First-principles data

Within PBEsol, orthorhombic SnGe2 in No. 20 is found to have a Hill shear modulus of 35.83 GPa, a Young's modulus E in the Hill approximation of 87.07 GPa, a Voigt-Reuss-Hill Poisson ratio ν_VRH of 0.215, a Vickers hardness HV from an empirical formula of 5.410 GPa, an aggregate compressional wave velocity VP of 3.979 km s⁻¹ and a vt (polycrystal) of 2.397 km s⁻¹.
Within PBEsol, rhombohedral LaInSeTe in No. 160 is found to have a Hill shear modulus of 17.68 GPa, a Young's modulus E in the Hill approximation of 45.01 GPa, an elastic stiffness constant C11 of 55.96 GPa, an elastic stiffness constant C12 of 17.03 GPa and an elastic stiffness constant C13 of 25.10 GPa.
orthorhombic Al4NP2Sb in No. 38 was studied in PET-OMat-S (machine-learned potential), where its Hill shear modulus equals 37.20 GPa, its Young's modulus E in the Hill approximation equals 94.79 GPa, its Voigt-Reuss-Hill Poisson ratio ν_VRH equals 0.274, its Vickers hardness HV from an empirical formula equals 5.617 GPa, its aggregate compressional wave velocity VP equals 6.085 km s⁻¹ and its vt (polycrystal) equals 3.394 km s⁻¹.
cubic Mn4RhPt in No. 216 was studied in PET-OMat-S (machine-learned potential) (remark: not the ground state), where its Hill shear modulus equals 85.19 GPa, its Young's modulus E in the Hill approximation equals 221.2 GPa, its elastic stiffness constant C11 equals 277.3 GPa, its elastic stiffness constant C12 equals 135.7 GPa, its elastic stiffness constant C44 equals 96.41 GPa and its Voigt-Reuss-Hill Poisson ratio ν_VRH equals 0.298.
Within PBEsol, cubic Pt3ZrO in No. 221 (fixed Ti3ZrO cell) is found to have a Hill shear modulus of 36.84 GPa, a Young's modulus E in the Hill approximation of 105.3 GPa, an elastic stiffness constant C11 of 432.9 GPa, an elastic stiffness constant C12 of 157.1 GPa, an elastic stiffness constant C44 of 8.40 GPa and a Voigt-Reuss-Hill Poisson ratio ν_VRH of 0.429.
tetragonal LiAg2NbSe4 in No. 111 was studied in r²SCAN, where its Hill shear modulus equals 8.21 GPa, its Young's modulus E in the Hill approximation equals 21.16 GPa, its elastic stiffness constant C11 equals 47.15 GPa, its elastic stiffness constant C12 equals 8.45 GPa and its elastic stiffness constant C13 equals 4.18 GPa.
Within PET-OMAD-S (machine-learned potential), orthorhombic Pd2GaPb3 in No. 42 is found to have a Hill shear modulus of 19.40 GPa, a Young's modulus E in the Hill approximation of 53.57 GPa, a Voigt-Reuss-Hill Poisson ratio ν_VRH of 0.381, an aggregate compressional wave velocity VP of 2.929 km s⁻¹, a vt (polycrystal) of 1.287 km s⁻¹ and a θD^el of 155.9 K.
Within MACE-MPA-0 (machine-learned potential), tetragonal U2PdC2 in No. 139 is found to have a Hill shear modulus of 62.19 GPa, a Young's modulus E in the Hill approximation of 164.4 GPa, an elastic stiffness constant C11 of 227.3 GPa, an elastic stiffness constant C12 of 130.7 GPa, an elastic stiffness constant C13 of 107.4 GPa and an elastic stiffness constant C33 of 238.4 GPa.
Within SevenNet-0 (machine-learned potential), tetragonal Tl2TeO4 in No. 139 (remark: doubtful: it relaxed to a cell whose proportions differ from the given one's by over 8%) is found to have a Hill shear modulus of 18.03 GPa, a Young's modulus E in the Hill approximation of 43.71 GPa, an elastic stiffness constant C11 of 131.1 GPa, an elastic stiffness constant C12 of 5.42 GPa, an elastic stiffness constant C13 of 7.75 GPa and an elastic stiffness constant C33 of 15.98 GPa.
Within MEAM (force field), rhombohedral FePd in No. 166 is found to have a Hill shear modulus of 47.57 GPa, a Young's modulus E in the Hill approximation of 130.5 GPa, a total energy with respect to the CsCl structure type of -181.3 meV atom⁻¹, a Voigt-Reuss-Hill Poisson ratio ν_VRH of 0.372, an aggregate compressional wave velocity VP of 4.863 km s⁻¹ and a vt (polycrystal) of 2.198 km s⁻¹.
Within SevenNet-0 (machine-learned potential), monoclinic PbCuF4 in No. 12 is found to have a Hill shear modulus of 17.50 GPa, a Young's modulus E in the Hill approximation of 45.86 GPa, a Voigt-Reuss-Hill Poisson ratio ν_VRH of 0.310, an aggregate compressional wave velocity VP of 3.258 km s⁻¹, a vt (polycrystal) of 1.709 km s⁻¹ and a θD^el of 225.7 K.
Within r²SCAN, MnPbF6 in P-1 (on the lattice of MnSnF6) is found to have a Hill shear modulus of 11.38 GPa, a Young's modulus E in the Hill approximation of 28.22 GPa, a maximum local spin moment of 2.572 Bohr magnetons, a Voigt-Reuss-Hill Poisson ratio ν_VRH of 0.239, an aggregate compressional wave velocity VP of 2.484 km s⁻¹ and a vt (polycrystal) of 1.454 km s⁻¹.
tetragonal CsLi2Cl3 in No. 115 (fixed CsLi2Br3 cell) was studied in AM05, where its Hill shear modulus equals 6.03 GPa, its Young's modulus E in the Hill approximation equals 14.73 GPa, its elastic stiffness constant C11 equals 22.10 GPa, its elastic stiffness constant C12 equals 0.06 GPa and its elastic stiffness constant C13 equals 4.66 GPa.
orthorhombic In2Al2B3N7 in No. 44 was studied in PBEsol, where its Hill shear modulus equals 123.8 GPa, its Young's modulus E in the Hill approximation equals 314.9 GPa, its Voigt-Reuss-Hill Poisson ratio ν_VRH equals 0.272, its aggregate compressional wave velocity VP equals 8.711 km s⁻¹ and its vt (polycrystal) equals 4.879 km s⁻¹.
ScPd8 in I4/mmm was studied in SevenNet-0 (machine-learned potential), where its Hill shear modulus equals 33.43 GPa, its Young's modulus E in the Hill approximation equals 93.31 GPa, its elastic stiffness constant C11 equals 201.2 GPa, its elastic stiffness constant C12 equals 108.5 GPa, its elastic stiffness constant C13 equals 136.4 GPa and its elastic stiffness constant C33 equals 174.4 GPa.
Within PET-OMAD-S (machine-learned potential), orthorhombic InAl2P2As in No. 44 is found to have a Hill shear modulus of 34.03 GPa, a Young's modulus E in the Hill approximation of 88.17 GPa, a Voigt-Reuss-Hill Poisson ratio ν_VRH of 0.296, a Vickers hardness HV from an empirical formula of 5.138 GPa, an aggregate compressional wave velocity VP of 5.620 km s⁻¹ and a vt (polycrystal) of 3.027 km s⁻¹.
orthorhombic Ti3Mg5 in No. 47 was studied in PET-OMat-S (machine-learned potential), where its Hill shear modulus equals 20.57 GPa, its Young's modulus E in the Hill approximation equals 54.91 GPa, its Voigt-Reuss-Hill Poisson ratio ν_VRH equals 0.335, its aggregate compressional wave velocity VP equals 5.492 km s⁻¹, its vt (polycrystal) equals 2.736 km s⁻¹ and its θD^el equals 336.5 K.
Within PET-OMAD-S (machine-learned potential), rhombohedral CsKInBi in No. 160 is found to have a Hill shear modulus of 4.30 GPa, a Young's modulus E in the Hill approximation of 11.07 GPa, an elastic stiffness constant C11 of 12.45 GPa, an elastic stiffness constant C12 of 7.65 GPa, an elastic stiffness constant C13 of 6.83 GPa and an elastic stiffness constant C33 of 11.19 GPa.
rhombohedral Ga2AlB2P5 in No. 160 was studied in PET-OMAD-S (machine-learned potential), where its Hill shear modulus equals 57.77 GPa, its Young's modulus E in the Hill approximation equals 145.7 GPa, its elastic stiffness constant C11 equals 176.7 GPa, its elastic stiffness constant C12 equals 59.35 GPa, its elastic stiffness constant C13 equals 52.60 GPa and its elastic stiffness constant C33 equals 236.3 GPa.
Within SevenNet-0 (machine-learned potential), KBiSTe in R3m is found to have a Hill shear modulus of 11.25 GPa, a Young's modulus E in the Hill approximation of 29.67 GPa, an elastic stiffness constant C11 of 44.73 GPa, an elastic stiffness constant C12 of 21.29 GPa, an elastic stiffness constant C13 of 18.98 GPa and an elastic stiffness constant C33 of 38.59 GPa.
rhombohedral CsRb3Gd4S8 in No. 166 (fixed CsRb3Gd4Se8 cell) was studied in MACE-MPA-0 (machine-learned potential), where its Hill shear modulus equals 19.45 GPa, its Young's modulus E in the Hill approximation equals 46.02 GPa, its elastic stiffness constant C11 equals 60.27 GPa, its elastic stiffness constant C12 equals 11.03 GPa, its elastic stiffness constant C13 equals 6.54 GPa and its elastic stiffness constant C33 equals 50.27 GPa.
rhombohedral BaAu2Si in No. 160 was studied in MACE-MPA-0 (machine-learned potential), where its Hill shear modulus equals 12.08 GPa, its Young's modulus E in the Hill approximation equals 33.91 GPa, its elastic stiffness constant C11 equals 84.45 GPa, its elastic stiffness constant C12 equals 55.76 GPa, its elastic stiffness constant C13 equals 43.36 GPa and its elastic stiffness constant C33 equals 77.53 GPa.
Mn16PbGe in C2/m was studied in PET-OMat-S (machine-learned potential), where its Hill shear modulus equals 68.83 GPa, its Young's modulus E in the Hill approximation equals 182.5 GPa, its Voigt-Reuss-Hill Poisson ratio ν_VRH equals 0.326, its aggregate compressional wave velocity VP equals 5.393 km s⁻¹, its vt (polycrystal) equals 2.741 km s⁻¹ and its θD^el equals 403.2 K.
Within PET-OMat-S (machine-learned potential), orthorhombic Fe7Mn in No. 47 is found to have a Hill shear modulus of 82.95 GPa, a Young's modulus E in the Hill approximation of 209.4 GPa, a Voigt-Reuss-Hill Poisson ratio ν_VRH of 0.262, an aggregate compressional wave velocity VP of 5.607 km s⁻¹, a vt (polycrystal) of 3.183 km s⁻¹ and a θD^el of 469.4 K.
Ti2Pd7 in C2/m was studied in EAM (force field), where its Hill shear modulus equals 35.77 GPa, its Young's modulus E in the Hill approximation equals 99.84 GPa, its Voigt-Reuss-Hill Poisson ratio ν_VRH equals 0.396, its aggregate compressional wave velocity VP equals 4.621 km s⁻¹, its vt (polycrystal) equals 1.921 km s⁻¹ and its θD^el equals 256.8 K.
orthorhombic Ba4TeSI2 in No. 74 was studied in MACE-MPA-0 (machine-learned potential), where its Hill shear modulus equals 13.04 GPa, its Young's modulus E in the Hill approximation equals 33.54 GPa, its Γ-point frequency of the computational cell's topmost phonon branch equals 151.3 1/cm, its energy relative to the ordered P2/m structure equals 10.67 meV atom⁻¹, its Voigt-Reuss-Hill Poisson ratio ν_VRH equals 0.286 and its aggregate compressional wave velocity VP equals 2.985 km s⁻¹.
Within PET-OMat-S (machine-learned potential), rhombohedral Ga2Al5P7 in No. 160 is found to have a Hill shear modulus of 48.29 GPa, a Young's modulus E in the Hill approximation of 120.6 GPa, an elastic stiffness constant C11 of 153.1 GPa, an elastic stiffness constant C12 of 48.40 GPa, an elastic stiffness constant C13 of 38.98 GPa and an elastic stiffness constant C33 of 161.8 GPa.
Within r²SCAN, tetragonal Al2GeTe in No. 122 (at 4 GPa) is found to have a Hill shear modulus of 34.11 GPa, a Young's modulus E in the Hill approximation of 88.51 GPa, an elastic stiffness constant C11 of 101.9 GPa, an elastic stiffness constant C12 of 58.26 GPa and an elastic stiffness constant C13 of 57.25 GPa.
Within EAM (force field), monoclinic Ni2Cu3Pt3Al2 in No. 6 (remark: doubtful: it relaxed to a cell whose proportions differ from the given one's by over 8%) is found to have a Hill shear modulus of 43.79 GPa, a Young's modulus E in the Hill approximation of 119.7 GPa, a Voigt-Reuss-Hill Poisson ratio ν_VRH of 0.366, an aggregate compressional wave velocity VP of 4.133 km s⁻¹, a vt (polycrystal) of 1.897 km s⁻¹ and a θD^el of 271.2 K.
cubic PtTi7 in No. 225 was studied in EAM (force field), where its Hill shear modulus equals 32.46 GPa, its Young's modulus E in the Hill approximation equals 88.54 GPa, its elastic stiffness constant C11 equals 127.8 GPa, its elastic stiffness constant C12 equals 98.92 GPa, its elastic stiffness constant C44 equals 55.32 GPa and its Voigt-Reuss-Hill Poisson ratio ν_VRH equals 0.364.
Within SevenNet-0 (machine-learned potential), orthorhombic Ir3Ni4 in No. 44 is found to have a Hill shear modulus of 65.16 GPa, a Young's modulus E in the Hill approximation of 180.6 GPa, a Voigt-Reuss-Hill Poisson ratio ν_VRH of 0.386, an aggregate compressional wave velocity VP of 4.796 km s⁻¹, a vt (polycrystal) of 2.068 km s⁻¹ and a θD^el of 298.7 K.
tetragonal Sc4CP2 in No. 139 was studied in PET-OMat-S (machine-learned potential), where its Hill shear modulus equals 51.44 GPa, its Young's modulus E in the Hill approximation equals 132.0 GPa, its elastic stiffness constant C11 equals 203.2 GPa, its elastic stiffness constant C12 equals 26.61 GPa, its elastic stiffness constant C13 equals 59.91 GPa and its elastic stiffness constant C33 equals 219.5 GPa.